Simulation summary

Q: What does HSE06 (relaxed in HSE06) give for oxygen vacancy in amorphous InGaZnO4 (168-atom sample no. 4) (remark: a learned potential made the glass; not checked against measurements)?
A: The minimax barrier for long-range diffusion starting at the lowest-energy site, charge state +2 is 1.52 eV.

Task: estimate the HISS result for oxygen vacancy in amorphous indium–gallium–zinc oxide (In:Ga:Zn atomic ratio 3:1:1) (168-atom sample no. 4) (remark: a learned potential made the glass; not checked against measurements; the highest saddle's energy is only estimated).
Answer: minimax barrier for long-range diffusion starting at the lowest-energy site, charge state +2 1.21 eV

Task: estimate the r²SCAN result for an O vacancy in amorphous In-Ga-Zn oxide (In:Ga:Zn = 3:1:2) (168-atom sample no. 1) (remark: a learned potential made the glass; not checked against measurements; corrected for the glass's own relaxation).
Answer: minimax barrier for long-range diffusion starting at the lowest-energy site, charge state +2 1.42 eV

Task: estimate the HISS result for H interstitial in amorphous In-Ga-Zn-O (In:Ga:Zn = 1:1:4) (156-atom sample no. 5) (remark: a learned potential made the glass; the activation energy is too high, to judge by measurements).
Answer: minimax barrier for long-range diffusion starting at the lowest-energy site, charge state +1 1.63 eV

Q: What does DD-PBE0 give for an O vacancy in amorphous In-Ga-Zn oxide (In:Ga:Zn = 1:4:1) (174-atom sample no. 2) (remark: a learned potential made the glass; not checked against measurements)?
A: The minimax barrier for long-range diffusion starting at the lowest-energy site, charge state +2 is 1.34 eV.

Task: estimate the HSE06 (relaxed in HSE06) result for oxygen vacancy in amorphous indium–gallium–zinc oxide (In:Ga:Zn atomic ratio 2:1:3) (162-atom sample no. 2) (remark: a learned potential made the glass; not checked against measurements; the highest saddle's energy is only estimated; corrected for the glass's own relaxation).
Answer: minimax barrier for long-range diffusion starting at the lowest-energy site, charge state +2 0.91 eV

Task: estimate the HSE06 (relaxed in HSE06) result for oxygen vacancy in amorphous indium–gallium–zinc oxide (In:Ga:Zn atomic ratio 2:1:2) (161-atom sample no. 1) (remark: a learned potential made the glass; not checked against measurements; corrected for the glass's own relaxation).
Answer: minimax barrier for long-range diffusion starting at the lowest-energy site, charge state +2 1.30 eV

Task: estimate the DD-PBE0 result for oxygen vacancy in amorphous indium–gallium–zinc oxide (In:Ga:Zn atomic ratio 4:1:1) (174-atom sample no. 2) (remark: a learned potential made the glass; not checked against measurements; the highest saddle's energy is only estimated; corrected for the glass's own relaxation).
Answer: minimax barrier for long-range diffusion starting at the lowest-energy site, charge state +2 1.54 eV

Q: What does r²SCAN give for an O vacancy in amorphous Ga2O3 (180-atom sample no. 4) (remark: a learned potential made the glass; not checked against measurements; corrected for the glass's own relaxation; a lower path may be missing)?
A: The minimax barrier for long-range diffusion starting at the lowest-energy site, charge state +2 is 1.55 eV.

Q: What does DD-PBE0 give for H interstitial in an amorphous In-Zn mixed oxide (In:Zn = 1:2 by moles of metal) (156-atom sample no. 6) (remark: a learned potential made the glass; the activation energy is too high, to judge by measurements)?
A: The minimax barrier for long-range diffusion starting at the lowest-energy site, charge state +1 is 1.37 eV.

Q: What does r²SCAN give for H interstitial in an amorphous In-Zn mixed oxide (In:Zn = 2:1 by moles of metal) (mean over samples) (remark: a learned potential made the glass; the activation energy is too high, to judge by measurements)?
A: The minimax barrier for long-range diffusion starting at the lowest-energy site, charge state +1 is 1.35 eV.

Task: estimate the HSE result for H interstitial in an amorphous In-Ga mixed oxide (In:Ga = 2:1 by moles of metal) (180-atom sample no. 4) (remark: a learned potential made the glass; the activation energy is too high, to judge by measurements).
Answer: minimax barrier for long-range diffusion starting at the lowest-energy site, charge state +1 1.28 eV

Task: estimate the HSE06 (relaxed in HSE06) result for H interstitial in an amorphous Ga-Zn mixed oxide (Ga:Zn = 1:1 by moles of metal) (162-atom sample no. 4) (remark: a learned potential made the glass; the activation energy is too high, to judge by measurements).
Answer: minimax barrier for long-range diffusion starting at the lowest-energy site, charge state +1 1.32 eV

Task: estimate the HSE06 (relaxed in HSE06) result for V_O defect in amorphous In-Zn oxide, In/Zn = 1/3 (153-atom sample no. 2) (remark: a learned potential made the glass; not checked against measurements).
Answer: minimax barrier for long-range diffusion starting at the lowest-energy site, charge state +2 1.54 eV

Task: estimate the r²SCAN result for H interstitial in amorphous In-Ga-Zn-O (In:Ga:Zn = 5:1:6) (162-atom sample no. 1) (remark: a learned potential made the glass; the activation energy is too high, to judge by measurements).
Answer: minimax barrier for long-range diffusion starting at the lowest-energy site, charge state +1 1.17 eV

Task: estimate the HSE06 (relaxed in HSE06) result for H interstitial in an amorphous In-Zn mixed oxide (In:Zn = 5:1 by moles of metal) (174-atom sample no. 2) (remark: a learned potential made the glass; the activation energy is too high, to judge by measurements).
Answer: minimax barrier for long-range diffusion starting at the lowest-energy site, charge state +1 1.15 eV